Computed values

When La3In4Al2 (C2/m) is calculated with DFT (r2SCAN), the mean atoms-in-molecules (AIM) basin volume for La is 25.1 Å³, the mean atoms-in-molecules (AIM) basin volume for In is 31.3 Å³ and the mean atoms-in-molecules (AIM) basin volume for Al is 21.5 Å³.
We ran DFT (r2SCAN) on La₃Co₄Ga₄ (I4̄3m, No. 217) and found that its occupation n_4s per Ga atom is 1.2, its barycentre of the filled part of the Ga 4s band referenced to the Fermi energy is -6.40 eV, its occupation n_4p per Ga atom is 2.3 and its barycentre of the filled part of the Ga 4p band referenced to the Fermi energy is -2.21 eV.
When Au₃Zn₄Ga (P4/mmm, No. 123) is calculated with DFT (r2SCAN), the reflectivity (450 nm) is 76 %, the reflectivity (550 nm) is 75 %, the reflectivity (633 nm) is 75 % and the reflectivity (650 nm) is 74 %.
When Sr₂Cu₃O₅ (Cmmm, No. 65) is calculated with hybrid DFT (HSE06), the calculated energy gap is 2.62 eV.